N12 predicts that AuAgCl6 [R-3] (-1.5% (0001) biaxial strain, out-of-plane dimension fixed) (remark: without LO-TO splitting) has a top zone-centre optical mode of 301 cm-1.
DFT-r2SCAN predicts that Ti2GaC [R3m] (remark: without LO-TO splitting) has a top zone-centre optical mode of 652 cm-1.
MS-PBEl predicts that KGa2F7 [Cmmm] (remark: doubtful: it includes the strain energy of another functional's geometry) has a formation enthalpy of -2.47 eV per atom.
DFT-PBEsol gives hexagonal antiperovskite Ba3NBi a formation enthalpy of -0.91 eV per atom.